First-principles data

HSE06 on r2SCAN geometries gives an O atom (bonded to 3 Ga; 2.98 Å from the defect) at an O vacancy (charge 0; the missing O was bonded to 3 Ga; nearest metals Ga at 1.5 Å, Ga at 1.7 Å, Ga at 2.5 Å, Ga at 3.3 Å and Ga at 3.5 Å) in amorphous In-Ga-Zn oxide (In:Ga:Zn = 1:4:1) (remark: such values missed their lab check; a learned potential made the glass) a C_Q(¹⁷O) of 4.85 MHz.
LAK on r2SCAN geometries predicts that an O atom (bonded to 2 In and 1 Zn at 1.94 to 2.15 Å) in amorphous In-Ga-Zn-O (In:Ga:Zn = 2:1:3) (quenched sample no. 3, free of defects) (remark: such values missed their lab check; a learned potential made the glass; the sign means little, as η is near 1) has a C_Q(¹⁷O) of 2.30 MHz.
r²SCAN predicts that an O atom (bonded to 2 In and 2 Zn; 3.14 Å from the defect) at interstitial H (charge +1; as a hydroxyl; nearest metals Zn at 2.3 Å, Zn at 2.4 Å, Zn at 2.5 Å, In at 2.6 Å and Zn at 2.7 Å) in amorphous indium zinc oxide with an atomic In:Zn ratio of 1:2 (remark: such values missed their lab check; a learned potential made the glass; includes a lasting rearrangement of the glass) has a C_Q(¹⁷O) of 2.54 MHz and an electric field gradient asymmetry parameter of 0.42.
LAK on r2SCAN geometries predicts that an O atom (bonded to 2 In and 1 Ga; 3.39 Å from the defect) at an O vacancy with one H 2.5 Å away (charge -1; as H on metal; the missing O was bonded to 3 In and 1 Zn; the metals nearest to the vacant site are In at 1.6 Å, In at 1.8 Å, Zn at 2.7 Å, In at 2.7 Å and In at 3.3 Å) in amorphous In-Ga-Zn oxide (In:Ga:Zn = 5:1:3) (remark: such values missed their lab check; a learned potential made the glass; metals trap two of the electrons, and in HSE06 such forms are almost never as stable as charge +1) has a C_Q(¹⁷O) of 3.82 MHz.
r²SCAN gives an O atom (bonded to 2 Ga and 1 Zn; 3.68 Å from the defect) at interstitial H (charge -1; as H on metal; nearest metals Zn at 1.6 Å, Ga at 1.9 Å, Ga at 2.9 Å, Ga at 2.9 Å and Ga at 3.0 Å) in amorphous gallium zinc oxide with an atomic Ga:Zn ratio of 2:1 (remark: such values missed their lab check; a learned potential made the glass; usually not the lowest form at this charge) a C_Q(¹⁷O) of 4.87 MHz and an electric field gradient asymmetry parameter of 0.74.
LAK on r2SCAN geometries gives an O atom (bonded to 2 Ga and 2 Zn; 2.92 Å from the defect) at interstitial H (charge +1; as a hydroxyl; nearest metals Ga at 2.4 Å, Zn at 2.6 Å, Ga at 2.6 Å, Zn at 3.1 Å and Ga at 3.1 Å) in amorphous gallium zinc oxide with an atomic Ga:Zn ratio of 5:1 (remark: such values missed their lab check; a learned potential made the glass; includes a lasting rearrangement of the glass) a C_Q(¹⁷O) of 3.12 MHz.
r²SCAN predicts that an O atom (bonded to 1 In and 2 Zn; 3.38 Å from the defect) at an O vacancy holding one H (charge -1; as H on metal; the missing O was bonded to 1 In and 3 Zn; nearest metals Zn at 1.7 Å, In at 1.8 Å, Zn at 2.2 Å, Zn at 2.5 Å and Zn at 3.5 Å) in amorphous In-Ga-Zn-O (In:Ga:Zn = 1:1:2) (remark: such values missed their lab check; a learned potential made the glass; it may ionize in a larger cell; metals trap two of the electrons, and in HSE06 such forms are almost never as stable as charge +1) has a C_Q(¹⁷O) of 4.65 MHz and an electric field gradient asymmetry parameter of 0.54.
HSE06 on r2SCAN geometries gives an O atom (bonded to 3 In and 1 Zn; 3.87 Å from the defect) at an O vacancy with one H 2.0 Å away (charge -1; as H on metal; the missing O was bonded to 1 In and 3 Zn; the metals nearest to the vacant site are In at 1.6 Å, Zn at 1.9 Å, Zn at 2.1 Å, Zn at 2.6 Å and Zn at 3.3 Å) in amorphous indium zinc oxide with an atomic In:Zn ratio of 1:1 (remark: such values missed their lab check; a learned potential made the glass; it may ionize in a larger cell; metals trap two of the electrons, and in HSE06 such forms are almost never as stable as charge +1) a C_Q(¹⁷O) of -2.57 MHz.
r2SCAN with semicore states predicts that an O atom (bonded to 3 Ga at 1.80 to 2.03 Å) in amorphous Ga2O3 (a-Ga2O3) (quenched sample no. 8, free of defects) (remark: such values missed their lab check; a learned potential made the glass) has a C_Q(¹⁷O) of 5.00 MHz.
LAK on r2SCAN geometries predicts that an O atom (bonded to 3 In; 2.40 Å from the defect) at interstitial H (charge -1; as a hydroxyl; nearest metals In at 2.5 Å, Ga at 2.7 Å, In at 2.8 Å, In at 2.8 Å and In at 3.1 Å) in amorphous indium gallium oxide with an atomic In:Ga ratio of 3:1 (remark: such values missed their lab check; a learned potential made the glass; metals trap two of the electrons, and in HSE06 such forms are almost never as stable as charge +1) has a C_Q(¹⁷O) of 3.35 MHz.
HSE06 on r2SCAN geometries predicts that an O atom (bonded to 1 In, 1 Ga and 2 Zn; 3.69 Å from the defect) at interstitial H (charge -1; as H on metal; nearest metals Zn at 1.8 Å, In at 1.8 Å, Zn at 3.2 Å, Ga at 3.4 Å and Ga at 3.7 Å) in amorphous In-Ga-Zn-O (In:Ga:Zn = 4:1:1) (remark: such values missed their lab check; a learned potential made the glass; usually not the lowest form at this charge; includes a lasting rearrangement of the glass; the sign means little, as η is near 1) has a C_Q(¹⁷O) of -2.98 MHz.
r2SCAN with semicore states gives an O atom (bonded to 3 In and 1 Ga at 2.09 to 2.26 Å) in amorphous indium gallium oxide with an atomic In:Ga ratio of 1:1 (quenched sample no. 6, free of defects) (remark: such values missed their lab check; a learned potential made the glass; the sign means little, as η is near 1) a C_Q(¹⁷O) of -2.09 MHz.
LAK on r2SCAN geometries gives an O atom (bonded to 3 In; 3.79 Å from the defect) at interstitial H (charge +1; as a hydroxyl; nearest metals In at 2.6 Å, In at 2.7 Å, In at 2.7 Å, In at 2.8 Å and In at 2.8 Å) in amorphous indium zinc oxide with an atomic In:Zn ratio of 5:1 (remark: such values missed their lab check; a learned potential made the glass) a C_Q(¹⁷O) of 5.35 MHz.
LAK on r2SCAN geometries gives an O atom (bonded to 1 In and 3 Zn; 3.85 Å from the defect) at two interstitial H from a split H2 (charge 0; as one H on metal and a hydroxyl; the metals nearest to either H are In at 1.9 Å, Zn at 2.4 Å, Zn at 2.4 Å, Zn at 2.5 Å and Zn at 2.5 Å) in amorphous In-Ga-Zn-O (In:Ga:Zn = 2:1:2) (remark: such values missed their lab check; a learned potential made the glass) a C_Q(¹⁷O) of -3.37 MHz.
HSE06 on r2SCAN geometries gives an O atom (bonded to 3 In and 1 Ga; 2.66 Å from the defect) at an O vacancy holding one H (charge +1; as H on metal; the missing O was bonded to 3 In and 1 Ga; nearest metals In at 2.1 Å, In at 2.3 Å, In at 2.3 Å, Ga at 2.4 Å and Ga at 3.7 Å) in amorphous In-Ga-Zn-O (In:Ga:Zn = 3:2:1) (remark: such values missed their lab check; a learned potential made the glass) a C_Q(¹⁷O) of 1.80 MHz.
r²SCAN predicts that an O atom (bonded to 3 Ga; 3.16 Å from the defect) at an O vacancy (charge 0; the missing O was bonded to 3 Ga; nearest metals Ga at 1.7 Å, Ga at 2.2 Å, Ga at 2.2 Å, Ga at 3.4 Å and Ga at 3.5 Å) in amorphous indium gallium oxide with an atomic In:Ga ratio of 1:5 (remark: such values missed their lab check; a learned potential made the glass; includes a lasting rearrangement of the glass) has a C_Q(¹⁷O) of 5.46 MHz and an electric field gradient asymmetry parameter of 0.36.